DFT results

formula; case; functional; remark; result
clean NiSi(010) (Pnma setting, b the shortest axis); "Br atom (bonded to Si; one of 3 alike) of intact adsorbed SiBr4, adsorbate coverage of 0.89 per nm²"; PBEsol ΔSCF on r2SCAN+rVV10 geometries; "not checked against measurements; the thin slab distorts; the surface is metastable, as it has a lower form; at best metastable, as a reacted form is lower; a charge-transfer final state, so the main line may lie higher"; Br 3d5/2 core-level shift (CLS) from Br bound to Si in gas-phase SiBr₄ after conversion to the vacuum scale by adding the adsorbate-free surface's work function -1.34 eV
clean C54-TiSi₂(001) with adsorbed AlCl₃; 0.64 intact molecules per nm²; optB88-vdW; "not checked against measurements; the thin slab distorts; the surface is metastable, as it has a lower form; at best metastable, as a reacted form is lower in r2SCAN+rVV10; a bond of the surface opens"; adsorption energy with respect to 1/2 Al₂Cl₆(g) -2.30 eV
Al/Ni-terminated NiAl(110) with adsorbed CH₃NCH₂CH₂N; -; RPBE//rev-vdW-DF2; the same calculation in rev-vdW-DF2 missed its lab check; E_f [CH₄(g)/NH₃(g)/H₂(g) reference] 4.59 eV
glassy InGaZnO₄; "O atom (bonded to 2 In and 1 Ga; to 2 In and 2 Ga without the defect; 3.17 Å from the defect) at an O vacancy (charge +2; the missing O was bonded to 1 In, 1 Ga and 1 Zn; nearest metals In at 2.1 Å, Zn at 2.2 Å, Ga at 2.4 Å, Zn at 2.9 Å and Zn at 3.0 Å)"; HSE06 on r2SCAN geometries; "such values missed their lab check; a learned potential made the glass"; ¹⁷O quadrupole coupling C_Q (eQV_zz/h) -3.02 MHz
wurtzite aluminum nitride; substitutional Os on the Al site, lowest formation energy configuration for each q; HSE06; not checked against measurements; "transition level ε(0/1−) measured from the VBM 3.84 eV; pressure dependence of the (0/-1) level above EV, d(ET − EV)/dP 11 meV/GPa; ∂(E_CBM − ε(0/-1))/∂P 33 meV/GPa"
HF/β-Si₃N₄(101̄0) (6.8 molecules nm⁻² adsorbed on the clean surface); surface unit cell of 1.32 nm²; r2SCAN+rVV10; "a rebuilt layer, which a real surface needn't reach; from a provisional projection"; "mean H-N ICOHP for added H bonded to 1 N -8.80 eV; ICOBI bond index of the H–N bonds, averaged over added H with N coordination number 1 0.86"
gas-phase reaction Cu(iPrCp) → Cu + iPrCp; -; r2SCAN-D4//PBE0-D3(BJ); not checked against measurements; BDE_298 207.1 kJ mol⁻¹
Zn/Zr co-doped zinc-blende AlN (16.7% Zn and 16.7% Zr, as fractions of cation sites); unstressed, disorder represented by a single Al₃₂Zn₈Zr₈N₄₈ quasirandom cell; r2SCAN+rVV10; not checked against measurements; a-axis length 4.501 angstrom
N₂/m-HfO₂(1̄11) adsorption system, fluorinated surface with 18.3 fluorine atoms/nm²; 0.76 intact molecules per nm²; HSE06-D3//r2SCAN+rVV10; "not checked against measurements; the surface is metastable, as it has a lower form"; adsorption energy E_ads (negative = exothermic) -0.21 eV
dissociation of an isolated PtF₂ molecule into PtF and F⁻ upon capture of a free electron; -; B2GP-PLYP-D3(BJ)//ωB97X-D3(BJ); not checked against measurements; thermochemical threshold at 0 K 1.10 eV
AcBbA BcCaB-stacked bilayer In₂S₃ (α-In₂Se₃ structure) with the tetrahedral sides facing each other; stacking read from the bottom up, capitals denote anions, doped in a symmetric double-gate geometry, carrier temperature 300 K, ions clamped, steps taken as upper minus lower vacuum after extrapolating each to halfway between the outermost atomic planes; rev-vdW-DF2 with spin-orbit coupling; the same calculation in r2SCAN+rVV10 missed its lab check; electrostatic potential step Δφ at a 2D electron density of 3×10¹³ cm⁻² -2.5 mV
the reactant complex of the gas-phase reaction HfCpCl3 + Si(OH)(OSiH3)3 → Hf(OSi(OSiH3)3)CpCl2 + HCl; "singlet; second reactant: a molecular model of a lone silanol; surface modeled: silica"; ωB97M-V//ωB97X-D3(BJ); not checked against measurements; H_rel (298 K, separated reactants as zero) -65.3 kJ mol⁻¹
transition state of the gas-phase reaction Zr(N(CH3)2)4 + cyclo[NHSiH2NHSiH2] → Zr(NHSiH2NHSiH2N(CH3)2)(N(CH3)2)3; "singlet path, step 2 of 2; second reactant: a molecular model of a silazane ring of two Si; surface modeled: silicon nitride"; ωB97X-D3(BJ); -; "abs(ν_imag) 90 cm-1; Hirshfeld partial charge summed over the first reactant's atoms 0.17 e"
CH₃I(ads) on RuAl(100) with Al termination; -; rev-vdW-DF2; -; "shortest I-Al distance (adsorbate I, surface Al) 2.93 angstrom; intra-adsorbate C–H bond length 1.09 angstrom; intra-adsorbate C–I bond length 2.19 angstrom"
substitutional Ag at a top-layer Si site of the Si-terminated TaSi₂(101̄2) surface; -; rev-vdW-DF2; -; "Ag z-coordinate relative to the top atoms of the clean slab (positive towards vacuum) 0.57 angstrom; deviation of the silver atom from the regular lattice position 0.60 angstrom; Ag–Ta nearest-neighbour distance 2.83 angstrom; Ag–Si nearest-neighbour distance 2.95 angstrom; partial charge on Ag from Bader analysis -0.31 e; largest host-lattice atomic displacement u_max 0.07 angstrom"
gas-phase dissociative ionization e⁻ + Ir(allyl)(CO)3 → Ir(allyl)(CO)2⁺ + CO + 2 e⁻; -; B2GP-PLYP-D3(BJ)//ωB97X-D3(BJ); not checked against measurements; thermochemical threshold at 0 K 9.17 eV